Q: What does HSE06 hybrid DFT give for the (Hf_Al–Hf_Al) defect complex in wurtzite AlN [#186] (charge-state-specific ground-state geometry) (remark: not checked against measurements)?
A: The lowest principal value of the elastic dipole (positive if it expands the crystal) (charge -1, Fermi level at the valence band top) is 12.6 eV, the middle principal value of the elastic dipole (positive if it expands the crystal) (charge -1, Fermi level at the valence band top) is 33.6 eV and the highest principal value of the elastic dipole (positive if it expands the crystal) (charge -1, Fermi level at the valence band top) is 36.2 eV.

Q: What does DD-r²SCAN give for the (Zr_Al–Zr_Al) defect complex in sapphire (Al₂O₃) (charge-state-specific ground-state geometry) (remark: the supercell may bias an open shell's anisotropy; not checked against measurements)?
A: The lowest principal value of the elastic dipole (positive if it expands the crystal) (charge +1, Fermi level at the valence band top) is 34.9 eV, the middle principal value of the elastic dipole (positive if it expands the crystal) (charge +1, Fermi level at the valence band top) is 40.1 eV and the highest principal value of the elastic dipole (positive if it expands the crystal) (charge +1, Fermi level at the valence band top) is 40.1 eV.

Task: estimate the DD-r²SCAN result for the (W_Hf–Al_Zr) defect complex in ordered Hf₀.₅Zr₀.₅O₂ [#7] (ordered alloy, ground-state structure in each charge state) (remark: the supercell may bias an open shell's anisotropy; not checked against measurements).
Answer: lowest principal value of the elastic dipole (positive if it expands the crystal) (charge -1, Fermi level at the valence band top) -12.7 eV, middle principal value of the elastic dipole (positive if it expands the crystal) (charge -1, Fermi level at the valence band top) -9.9 eV and highest principal value of the elastic dipole (positive if it expands the crystal) (charge -1, Fermi level at the valence band top) 1.4 eV

Task: estimate the HSE06 hybrid DFT result for the (Se_Si–Pt_Si) defect complex in Si-I (charge-state-specific ground-state geometry).
Answer: lowest principal value of the elastic dipole (positive if it expands the crystal) (charge +1, Fermi level at the valence band top) -6.8 eV, middle principal value of the elastic dipole (positive if it expands the crystal) (charge +1, Fermi level at the valence band top) 1.0 eV and highest principal value of the elastic dipole (positive if it expands the crystal) (charge +1, Fermi level at the valence band top) 10.2 eV

Task: estimate the r2SCAN meta-GGA result for Mn on Ga's site next to interstitial Li in wurtzite GaN [P63mc] (in its lowest form at each charge) (remark: the pair may not be bound; not checked against measurements).
Answer: lowest principal value of the elastic dipole (positive if it expands the crystal) (charge +2, Fermi level at the valence band top) 1.0 eV, middle principal value of the elastic dipole (positive if it expands the crystal) (charge +2, Fermi level at the valence band top) 8.0 eV and highest principal value of the elastic dipole (positive if it expands the crystal) (charge +2, Fermi level at the valence band top) 12.6 eV

Task: estimate the r2SCAN meta-GGA result for the (Sr_Hf–Nb_Hf) defect complex in baddeleyite-type HfO₂ (charge-state-specific ground-state geometry) (remark: the pair may not be bound; the supercell may bias an open shell's anisotropy; not checked against measurements).
Answer: lowest principal value of the elastic dipole (positive if it expands the crystal) (charge -3, Fermi level at the valence band top) 16.1 eV, middle principal value of the elastic dipole (positive if it expands the crystal) (charge -3, Fermi level at the valence band top) 20.1 eV and highest principal value of the elastic dipole (positive if it expands the crystal) (charge -3, Fermi level at the valence band top) 32.1 eV

Task: estimate the r2SCAN meta-GGA result for the (P_Si–C_Si) defect complex in 4H-SiC (charge-state-specific ground-state geometry) (remark: not checked against measurements).
Answer: lowest principal value of the elastic dipole (positive if it expands the crystal) (charge +1, Fermi level at the valence band top) -19.7 eV, middle principal value of the elastic dipole (positive if it expands the crystal) (charge +1, Fermi level at the valence band top) -16.6 eV and highest principal value of the elastic dipole (positive if it expands the crystal) (charge +1, Fermi level at the valence band top) -15.1 eV

Q: What does HSE06 hybrid DFT give for the (Kᵢ–Sn_Si) defect complex in α-quartz SiO₂ [#154] (charge-state-specific ground-state geometry) (remark: depends on the cell's size; not checked against measurements)?
A: The lowest principal value of the elastic dipole (positive if it expands the crystal) (charge +1, Fermi level at the valence band top) is 2.8 eV, the middle principal value of the elastic dipole (positive if it expands the crystal) (charge +1, Fermi level at the valence band top) is 6.2 eV and the highest principal value of the elastic dipole (positive if it expands the crystal) (charge +1, Fermi level at the valence band top) is 14.9 eV.